Calculated properties

LAK + Boltzmann transport with a constant mean free path run on orthorhombic Hf2Al3 [Fdd2], at the r2SCAN equilibrium geometry, lattice constants ordered c < a < b (remark: the same calculation in r2SCAN missed its lab check) finished: apparent carrier concentration from the magnitude of the mean Hall coefficient at 295 K = 1.51 ×10²² cm⁻³, μ_H(295 K) per nm of mean free path = 2.24 cm2/V·s